DFT results

When Y7Zn2H10 [I4/mmm] is calculated with DFT-PBEsol, the cell volume per atom is 13.6 Å³/atom.
We ran rev-vdW-DF2 on Mo5S12 [P622] and found that its maximum local magnetic moment is 0.93 Bohr magnetons, its spontaneous magnetization is 0.00 T and its ferromagnetic stabilization energy relative to the lowest competing magnetic order is -39 meV per magnetic atom.
When NaInO2 (10-14) [R-3m] is calculated with DFT-r2SCAN, the surface energy is 0.79 J m⁻².
We ran DFT-r2SCAN on Ti14W6N21 [P-31m] (spin-paired calculation) and found that its density ρ is 8.56 g/cm³, its crystal binding energy relative to isolated atoms is 6.65 eV per atom and its density of states at the Fermi level is 0.405 per eV per atom.
We ran DFT-r2SCAN on Sr3Sc2P4 [Pnma] and found that its total magnetic moment per atom is 0.00 Bohr magnetons per atom.
We ran DFT-r2SCAN on BiNiO3 (0001) [R3] (remark: may be polar) and found that its surface energy is 1.01 J m⁻².
When BaNi2HfO6 [C2/m] is calculated with r2SCAN+U, the maximum local magnetic moment is 0.97 Bohr magnetons, the spontaneous magnetization is 0.00 T and the ferromagnetic stabilization energy relative to the lowest competing magnetic order is -68 meV per magnetic atom.
We ran r2SCAN+U on La2TbTiO6 [P21/c] and found that its cell volume per atom is 14.1 Å³/atom.
When Y2CuFeO5 [P31m] is calculated with r2SCAN+U, the calculated minimum vertical gap between the valence and conduction bands is 1.59 eV.
When Cs2SbBr6 [Fm-3m] is calculated with HSEsol, the cell volume per atom is 34.9 Å³/atom.
When HfSbSiSe6 [C2/m] is calculated with r2SCAN+rVV10, the cell volume per atom is 27.1 Å³/atom.
We ran DFT-r2SCAN on Th11Os14Ta4B2O20 [I4/mmm] and found that its cell volume per atom is 14.8 Å³/atom.
We ran DFT-HSE06 on NbVO5 [Cc] and found that its calculated energy gap is 3.49 eV.
We ran optB86b-vdW on AgBiO2 [P21/m] and found that its E_f is -0.87 eV per atom.
We ran DFT (HSE06) on Ti8O13 [R-3] and found that its HSE06 starting-point band gap for G0W0 is 1.84 eV.
We ran r2SCAN+rVV10 on Cs6CdBr6Cl2 (100) [Fm-3m] and found that its surface energy is 0.15 J m⁻².
We ran AFQMC on the volume (with the RPA's size correction) on Cu2ZnSiSeS3 [Cm] and found that its AFQMC bulk modulus is 80 GPa, its AFQMC equilibrium volume is 18.71 Å³/atom and its AFQMC volume correction is 0.4 %.
When LuCuO3 [Cmc21] is calculated with r2SCAN+U, the cell volume per atom is 11.8 Å³/atom.
We ran DFT-r2SCAN on Ta7B2 [Pmc21] (spin-paired calculation) and found that its E_f is -0.37 eV per atom.
We ran DFT-r2SCAN on MnNb2N3 [P6322] and found that its E_f is -1.10 eV per atom.
When Na2Li4Co2O5 [Pmn21] is calculated with r2SCAN+U, the cell volume per atom is 11.3 Å³/atom.
When Zn2Al2O5 [Pmc21] is calculated with DFT-r2SCAN, the cell volume per atom is 10.1 Å³/atom.
When Ba3IrO5 [C2/c] is calculated with r2SCAN+rVV10, the cell volume per atom is 16.6 Å³/atom.
When Cr2SnTe5 [P3] is calculated with r2SCAN+rVV10 (remark: the magnetic order is undecided), the maximum local magnetic moment is 3.27 Bohr magnetons, the spontaneous magnetization is 0.30 T, the magnitude of the spin polarization at the Fermi level is 18 % and the ferromagnetic stabilization energy relative to the lowest competing magnetic order is 0.0 meV per magnetic atom.